Na3NiAu2Bi3 [P-62m] / r2SCAN meta-GGA / shear modulus 22 GPa / elastic modulus 57 GPa
ordered Ba0.75Sr0.25Ag2SiS4(101) [P222, #16] / r2SCAN+rVV10 (remark: perhaps lowered by a distortion) / γ_surf 0.6 J m-2
Bi3Ca13I9Se4 [R3, #146] / r2SCAN meta-GGA / mass per unit volume 4.29 g/cc / E_compound − E_competing phases 48 meV atom⁻¹ / atomization energy per atom 3.66 eV/atom
Sc2Hf3Pt3Cu2Sn5 [C2], (30-1) surface / r2SCAN meta-GGA / γ_surf 1.8 J m-2
AsInS3 [Cmc21, #36] / vdW-DF-cx / net spin moment 0.0 μ_B/atom
SmTa26C27 (samarium tantalum carbide) [P-3m1, #164] / r2SCAN meta-GGA / shear modulus 222 GPa / elastic modulus 544 GPa
LiTlZn2S4 (lithium thallium zinc sulfide) [I-42m, #121] / r2SCAN+rVV10 / mass per unit volume 4.63 g/cc / E_compound − E_competing phases 6 meV atom⁻¹ / atomization energy per atom 3.31 eV/atom
skutterudite BaFe4Sb12 / r2SCAN meta-GGA / net spin moment 0.0 μ_B/atom
rocksalt magnesium telluride / r2SCAN meta-GGA / shear modulus 34 GPa / elastic modulus 83 GPa
Hf2Zr2Pb3B3 [P3m1] / r2SCAN meta-GGA / volume per atom 19 Å3/atom
cadmium tetrabromoaluminate (CdAl2Br8) [Pc, #7] / r2SCAN+rVV10 / shear modulus 8 GPa / elastic modulus 19 GPa
K-Sm compound KSm63 [Fm-3m, #225] / r2SCAN meta-GGA / volume per atom 34 Å3/atom
Sr-Cu-Al compound SrCu2Al2 [I4/mmm, #139], (116) surface plane / r2SCAN meta-GGA / electron work function 3.4 eV
Au2SiS3 [P-1] / r2SCAN meta-GGA / net spin moment 0.0 μ_B/atom
Fe-Co-Ni compound FeCo2Ni2 [I4/mmm, #139] / r2SCAN meta-GGA / net spin moment 1.6 μ_B/atom
Gd16O25 (gadolinium oxide) [R3, #146] / r2SCAN meta-GGA / mass per unit volume 7.65 g/cc / E_compound − E_competing phases 35 meV atom⁻¹ / atomization energy per atom 6.90 eV/atom
Hf7Rh2B10 (hafnium rhodium boride) [Cmmm, #65] / r2SCAN meta-GGA / mass per unit volume 11.96 g/cc / E_compound − E_competing phases 25 meV atom⁻¹ / atomization energy per atom 7.19 eV/atom / Fermi-level density of states 0.22 per eV per atom
Gd2BiO2 [I4/mmm] / r2SCAN meta-GGA / shear modulus 35 GPa / elastic modulus 91 GPa
Mg3Se2Te [Cc, #9] / DD-r2SCANH with spin-orbit coupling / theoretical bandgap 4.0 eV
CsBaTaO4 (cesium barium tantalum oxide) [P4/nmm, #129] / HSE06 hybrid DFT / theoretical bandgap 3.6 eV
HoAgTi2O6 (holmium silver titanium oxide) [Pm, #6] / r2SCAN meta-GGA / mass per unit volume 6.92 g/cc / E_compound − E_competing phases 40 meV atom⁻¹
Pt-Cu-Be compound PtCu2Be9 [P-4m2, #115], (211) surface plane / r2SCAN meta-GGA / γ_surf 2.3 J m-2
V16Cd8C11 (vanadium cadmium carbide) [P2/m, #10] / r2SCAN meta-GGA / net spin moment 0.0 μ_B/atom
tetragonal calcium metasilicate perovskite [I4/mcm, #140] / G₀W₀@r2SCAN / theoretical direct–fundamental quasiparticle gap difference (G₀W₀, electron–hole interaction neglected) 0.00 eV
PbHfO3 [R3c] / r2SCAN+rVV10 / ΔH_f -2.8 eV/atom
vanadium monoxide (VO) [R-3, #148] / r2SCAN meta-GGA / net spin moment 0.0 μ_B/atom
Lu2HfS5 (lutetium hafnium sulfide) [C2/m, #12] / r2SCAN+D4 / volume per atom 24 Å3/atom
Pt-In compound PtIn3 [Cmcm, #63] / r2SCAN meta-GGA / shear modulus 33 GPa / elastic modulus 88 GPa
CsGa3F8 (cesium gallium fluoride) [P4/nmm, #129] / r2SCAN+rVV10 / mass per unit volume 4.63 g/cc / E_compound − E_competing phases 42 meV atom⁻¹ / atomization energy per atom 4.22 eV/atom
LaB2C [R-3m] / DFT (PBEsol) / shear modulus 102 GPa / elastic modulus 250 GPa
Sb3AsI12Br8Cl24 [P-1] / r2SCAN meta-GGA / electronic contribution to the dielectric constant from r2SCAN 4.85
CdGeIn2N4 [Pmn21, #31] / DD-RSH-CAM with spin-orbit coupling / theoretical bandgap 1.5 eV